1. tetragonal Al₂Se₂Te (I4₁md): r²SCAN+rVV10 and r²SCAN strongest infrared line 294 cm-1, strongest infrared line's intensity 820 km/mol, total infrared intensity 1540 km/mol, highest polar longitudinal frequency 443 cm-1
2. rhombohedral Cr₂MnO₆Ti (R3): r²SCAN+U and HSE06 strongest infrared line 457 cm-1, strongest infrared line's intensity 2637 km/mol, total infrared intensity 10212 km/mol, highest polar longitudinal frequency 747 cm-1
3. trigonal Ba₅Ir₂O₉ (P321): r²SCAN strongest infrared line 449 cm-1, strongest infrared line's intensity 2628 km/mol, total infrared intensity 10624 km/mol, highest polar longitudinal frequency 633 cm-1
4. trigonal CN₂O₂Pr₂ (P-3m1): r²SCAN strongest infrared line 2101 cm-1, strongest infrared line's intensity 4262 km/mol, total infrared intensity 8301 km/mol, highest polar longitudinal frequency 2199 cm-1
5. tetragonal Ga₃K (I-4m2): r²SCAN strongest infrared line 149 cm-1, strongest infrared line's intensity 107 km/mol, total infrared intensity 331 km/mol, highest polar longitudinal frequency 285 cm-1
6. erbium dititanate pyrochlore: r²SCAN strongest infrared line 372 cm-1, strongest infrared line's intensity 5160 km/mol, total infrared intensity 18803 km/mol, highest polar longitudinal frequency 731 cm-1
7. tetragonal aluminium arsenide (P4₂/mnm): r²SCAN strongest infrared line 336 cm-1, strongest infrared line's intensity 293 km/mol, total infrared intensity 718 km/mol, highest polar longitudinal frequency 415 cm-1; vs measured: AlAs (zincblende, F-43m): zone-centre LO phonon = 403.7 cm⁻¹ (300 K)
8. rhombohedral HgMgSSe (R3m): r²SCAN+rVV10 and r²SCAN strongest infrared line 318 cm-1, strongest infrared line's intensity 504 km/mol, total infrared intensity 1227 km/mol, highest polar longitudinal frequency 348 cm-1
9. SrY2O4 (Cmcm): r²SCAN strongest infrared line 252 cm-1, strongest infrared line's intensity 1825 km/mol, total infrared intensity 5775 km/mol, highest polar longitudinal frequency 615 cm-1
10. orthorhombic AsBi₃S₆ (Cmc2₁): r²SCAN+rVV10 and r²SCAN strongest infrared line 131 cm-1, strongest infrared line's intensity 982 km/mol, total infrared intensity 7621 km/mol, highest polar longitudinal frequency 359 cm-1
11. langasite-type Ba₃Ga₂Ge₄O₁₄: r²SCAN strongest infrared line 685 cm-1, strongest infrared line's intensity 2404 km/mol, total infrared intensity 14389 km/mol, highest polar longitudinal frequency 830 cm-1
12. anatase TiO2 (I41/amd): r²SCAN strongest infrared line 238 cm-1, strongest infrared line's intensity 3264 km/mol, total infrared intensity 6887 km/mol, highest polar longitudinal frequency 860 cm-1
13. CaVSb2O8 (Cmmm): r²SCAN+U and HSE06 strongest infrared line 633 cm-1, strongest infrared line's intensity 3079 km/mol, total infrared intensity 13517 km/mol, highest polar longitudinal frequency 858 cm-1
14. Sr2Ca(PO4)2 (R-3m): r²SCAN strongest infrared line 1000 cm-1, strongest infrared line's intensity 3322 km/mol, total infrared intensity 8257 km/mol, highest polar longitudinal frequency 1197 cm-1
15. Sr3CoN3 (P63/m): r²SCAN+U and HSE06 strongest infrared line 605 cm-1, strongest infrared line's intensity 1915 km/mol, total infrared intensity 5209 km/mol, highest polar longitudinal frequency 655 cm-1
16. monoclinic CuO₂Rb₃ (P2₁/c): r²SCAN strongest infrared line 619 cm-1, strongest infrared line's intensity 423 km/mol, total infrared intensity 1439 km/mol, highest polar longitudinal frequency 658 cm-1